Crystal  Space group  Functional  Elastic stiffness constant C33 [GPa]  Elastic stiffness constant C44 [GPa]  Poisson's ratio from the Hill-averaged bulk and shear moduli  Polycrystalline P-wave velocity [km s⁻¹]  Polycrystalline transverse sound velocity [km s⁻¹]  ΘD (elastic) [K]
SnBa₅  P4/mmm  r2SCAN  12.63  7.23  0.328  2.076  1.051  91.14
MoZr₃C₄  I4/mmm  HSE06  554.8  177.3  0.206  8.566  5.214  748.1
Ti₆C₂O  P4₂/mnm  PBEsol  402.9  123.7  0.248  8.615  4.986  709.9
In₂Pt₁₂ZrHf  I4/mmm  r2SCAN  310.6  103.3  0.334  4.338  2.165  285.9